compound & system & method & remark & result \\
\hline
molybdenum (110) surface with an ordered (2×1) oxygen adlayer in three-fold hollows at half-monolayer coverage & reaction Ru(EtCp)2 → C14H17Ru* + H* (by C-H scission, on the surface's metal atoms; Ru(EtCp)2 = bis(ethylcyclopentadienyl)ruthenium) at a full inhibitor layer of butanethiol (bound by BuSH → C4H9S* + ½ H2; 5.0 per nm²), 1.82 nm² of surface per supercell & rev-vdW-DF2//r2SCAN+rVV10 & not checked against measurements; a structure isn't fully relaxed; from a constrained structure, not a true saddle & transition-state energy (relative to the separated reactants) 3.50 eV; activation barrier (from the adsorbed state) 4.21 eV; shift of the transition-state energy by the inhibitor (inhibited less uninhibited surface, each at its best site) 3.73 eV \\
bare Cu(111) surface & reaction [C5H4N]* + Ru(chd)(CO)3 → [C5H4N]Ru(chd)(CO)2* + CO (Ru(chd)(CO)3 = tricarbonyl(1,3-cyclohexadiene)ruthenium) at a full inhibitor layer of pyridine (bound by pyridine → C5H4N* + ½ H2; 4.7 per nm²), 1.48 nm² of surface per supercell & r2SCAN+rVV10 & not checked against measurements; a surface atom is drawn up, over an unknown barrier; from a constrained structure, not a true saddle & transition-state energy (relative to the separated reactants) 3.17 eV; activation barrier (from the adsorbed state) 3.62 eV \\
β-Si$_3$N$_4$(0001) surface with 6.0 Cl atoms and 6.0 NH groups per nm² & reaction N-H* + HfCl4 → N-HfCl3* + HCl, 1.50 nm² supercell, gas pressure 10 Pa & transition-state theory on optB88-vdW//r2SCAN+rVV10 & r2SCAN+rVV10 missed its lab check on sticking probabilities; a lower path may exist; with estimated vibrations & log10 of the rate constant of the reaction from the adsorbed state in s⁻¹ (250 °C) -22.5 \\
amorphous Al$_2$O$_3$ at 7.2 OH per nm² with surface O-MoOF$_3$* formed via O-H* + MoOF$_4$ → O-MoOF$_3$* + HF & H2 adsorbed, 1.11 nm² of surface per supercell & r2SCAN+rVV10 & one patch of a glass that a learned potential made; the slab has a lower form & change in the cell's dipole moment on adsorption (positive if its positive end points outward) 0.04 e Å; zero-point correction to the adsorption energy 0.07 eV; harmonic entropy of adsorption (250 °C, 1 bar) -80 J/(mol K) \\